* 2×1 reconstruction of the clean Ge(001) surface, reaction InCl3(g) → InCl2* + Cl* (dissociative adsorption; the two halves go to neighbouring atoms of two dimers in one row) at whichever two nearby dimer atoms give the lowest path (bare Ge and bare Ge), 2.56 nm² surface cell: transition-state theory on r2SCAN+rVV10 (remark: this method missed its lab check on barriers; a lower path may exist; a state with two lone dangling bonds may have a lower, spin-polarized form; the saddle may be that of another motion) common logarithm of the rate constant in s⁻¹ for the adsorbed reactant to cross the barrier at 300 °C 8.6, common logarithm of the rate constant in s⁻¹ for the adsorbed reactant to cross the barrier at 400 °C 9.3, common logarithm of the rate constant in s⁻¹ for the adsorbed reactant to cross the barrier at 500 °C 9.7
* gas-phase protolysis Mo(CH2CHCH2)Cp(CO)2 + (CH3)3CNH2 → Mo((CH3)3CNH)Cp(CO)2 + CH3CHCH2: ωB97M-V//ωB97X-D3(BJ) Eckart tunneling coefficient of the highest-lying transition state at 100 °C 2.7, Eckart tunneling coefficient of the highest-lying transition state at 200 °C 1.8, Eckart tunneling coefficient of the highest-lying transition state at 300 °C 1.5, Eckart tunneling coefficient of the highest-lying transition state at 400 °C 1.3
* C interstitial transport along the (101) twin in C54-structured TiSi₂, a, b, c in order of increasing length: RPBE (remark: not checked against measurements) segregation energy of the defect from the TiSi₂ lattice interior (negative = trapped at the boundary) -1.01 eV
* bare Ta(110), reaction F* + SiF3* → SiF4 (ligand's removal by a reducing agent's fragment; following SiF4 → SiF3* + F*; the grafted Si is bonded to three Ta of the surface), 1.23 nm² cell: transition-state theory on rev-vdW-DF2//r2SCAN+rVV10 (remark: not checked against measurements; its electronic state is in doubt; the products lie above the transition state) log10 of k in 1/s for the activated step at a temperature of 100 °C 0.8, log10 of k in 1/s for the activated step at a temperature of 200 °C 3.5, log10 of k in 1/s for the activated step at a temperature of 300 °C 5.2, log10 of k in 1/s for the activated step at a temperature of 400 °C 6.4
* aq. reaction forming SiF₂(OH)(OOH) plus Si(OH)₄ from H₂O₂ plus Si(OH)₃(OSiF₂(OH)), un-ionized molecules at 1 M in pure water, without explicit solvation: r2SCAN-D4/SMD//B3LYP-D4 (remark: checked against only a few measurements) ΔG at 25 °C 29.8 kJ mol⁻¹
* gaseous ZnH(SMe), name: hydrido(methanethiolato)zinc: binary-encounter-Bethe (BEB) theory on G0W0 levels//ωB97X-D3(BJ) (remark: not checked against measurements) k_ion (Maxwellian electrons, k_BT = 2 eV) 4.5e-16 m³/s, k_ion (Maxwellian electrons, k_BT = 3 eV) 3.2e-15 m³/s, k_ion (Maxwellian electrons, k_BT = 5 eV) 1.8e-14 m³/s, k_ion (Maxwellian electrons, k_BT = 10 eV) 8.3e-14 m³/s
* process Hf(NH)I₄(a) → Hf(HI)NI₃(a) at the Hf/N-terminated HfN(100) surface: RPBE//rev-vdW-DF2 (remark: this method puts whole depositions too far uphill) surface reaction energy ΔE, each adsorbate in its own cell 1.97 eV
* Ti (P63/mmc), Ar migration by the interstitial mechanism, in the fastest direction, within the (001) plane: r2SCAN + harmonic transition-state theory (remark: not checked against measurements; most of the impurity would be trapped at vacancies, so a measured diffusivity would be lower) log₁₀ D (D in m²/s) at 100 °C -18.2, log₁₀ D (D in m²/s) at 400 °C -12.6, log₁₀ D (D in m²/s) at 800 °C -10.0, diffusion E_a (local Arrhenius slope, 400 °C) 0.94 eV, log₁₀[D₀/(m² s⁻¹)] at 400 °C -5.6
* equiatomic cobalt-iron (Pm3̄m), fully relaxed (112)[1̄1̄1] shear deformation: PBEsol relative volume change at 19.2% shear strain -0.1 %, relative volume change at 21% shear strain -0.2 %
* one O₂ molecule on free-standing monolayer h-BN with a ten-atom, two-ring pore whose 8 edge atoms are each terminated by one H, saddle-point configuration for permeation, upper denotes one of the optimized defect's two different faces: r2SCAN+rVV10 (remark: the molecule can also react with the sheet; within the noise) 3rd highest harmonic normal-mode frequency of the guest with all host atoms frozen 91 cm^-1, 4th highest harmonic vibrational frequency of the guest with the sheet fixed 48 cm^-1, harmonic wavenumber of the guest with the sheet held still (5th highest mode, negative if imaginary) -46 cm-1, imaginary wavenumber along the reaction path (frozen sheet) 91 cm^-1
* SiOₓ (amorphous, x = 1.75, cell formula Si₄₀O₇₀), one He atom: transition-state theory on rev-vdW-DF2 on r2SCAN+rVV10 geometries (remark: not checked against measurements; the glass is a bond-switching model; uncertain by an order of magnitude or more; a real film may be far more permeable) log10 of the permeation coefficient in mol/(m·s·Pa) (low-pressure limit, 25 °C, median of 5 cells) -18.0, log10 of the permeation coefficient in mol/(m·s·Pa) (low-pressure limit, 200 °C, median of 5 cells) -16.3, log10 of the permeation coefficient in mol/(m·s·Pa) (low-pressure limit, 400 °C, median of 5 cells) -15.3, log10 of the permeation coefficient in mol/(m·s·Pa) (low-pressure limit, 900 °C, median of 5 cells) -14.4
* SiHCl3 adsorbed on hydroxylated hexagonal La2O3(0001), with 10.0 OH per nm², coverage 0.83 per nm², reacted: split into SiHCl2 (on O) and Cl (on La), 1 Si-Cl bond opened: ωB97M-V//r2SCAN+rVV10 (remark: not checked against measurements; one of several forms of this termination; the surface is metastable, as it has a lower form; other products may be lower) E_ads for reactive adsorption from the gas phase (negative if exothermic) -2.80 eV
* nitrogen-doped InAs (F-43m) with a dopant concentration of 5.6×10²⁰ atoms/cm³ (3.12% of the arsenic replaced), neutral dopant repeated periodically, cell clamped at the dopant-free r2SCAN+rVV10 lattice, SO coupling ignored: TASK on r2SCAN geometries (remark: not checked against measurements) energy shift on doping of the lowest component of the split conduction band minimum -0.350 eV, spectral weight of the lowest level of the split conduction band edge 82 %, E(2nd-lowest split CBM level, doped) − E_CBM(undoped) 0.857 eV, Bloch spectral weight of the next-to-lowest level of the split CB edge 12 %
* baddeleyite (zirconium oxide), v_O–Ca_Zr pair, charge +1, spin 1/2, on the O site with 3 Zr at a mean 2.09 Å, about C1 symmetry, nucleus: Zr with 7 O at 2.03 to 2.27 Å, 2.15 Å from the atom with the most spin: DD-PBE0 on HSE06 geometries (remark: this charge is never the stable one; the isotropic part is numerically unsure by about 3 MHz; the isotropic part lacks core polarization) a_iso(⁹¹Zr) 9.66 MHz
* lone Ta adatom on stepped Rh(111) at the B step (triangular microfacet): r2SCAN+rVV10 (remark: this method missed its lab check on barriers; the adatom is metastable, as it's lower once it enters or rearranges the surface; it may sink or react before it hops; the slab's magnetism may be an artefact) hopping activation energy on the upper side of the step, on the terrace 0.426 eV, activation energy for adatom hopping along the foot of the step 0.499 eV, barrier for adatom descent by rolling over the step edge, from the upper-edge site 0.890 eV, Ehrlich–Schwoebel barrier for hopping (step-descent saddle energy minus terrace saddle energy) 1.064 eV, activation energy for step descent via the exchange mechanism, starting at the upper edge 0.038 eV, Ehrlich-Schwoebel (ES) barrier, exchange mechanism, as descent saddle minus terrace saddle 0.212 eV
* bare Mo(110), band of the C-H stretch of CH bonded to two C and three Mo (the lower in wavenumber of 2 such; one mode per cell) at the reacting site after the step Pt(MeCp)Me3 → Pt(MeCp)Me2* + Me*, 1.1 nm² cell: rev-vdW-DF2 (remark: not checked against measurements; other bonds also changed, which the equation doesn't show; the product may have lower forms) absolute IR intensity A per cell (E-field perpendicular to the surface) 0.0 km/mol